Computed values

## CrIr$_{5}$ (space group Cmmm)
PBEsol results
cell parameter a: 3.791 Å
b lattice parameter: 11.36 Å
c: 3.800 Å

## SrGeBr4 (space group C2)
r2SCAN+rVV10 results
cell parameter a: 12.37 Å
b lattice parameter: 4.479 Å
c: 7.395 Å

## Pd$_{3}$S (space group Cmcm)
r2SCAN results
cell parameter a: 7.360 Å
b lattice parameter: 5.351 Å
c: 6.411 Å

## Sr$_{2}$Cu$_{3}$ZnSn$_{4}$ (space group C222)
r2SCAN results
cell parameter a: 6.338 Å
b lattice parameter: 6.346 Å
c: 11.16 Å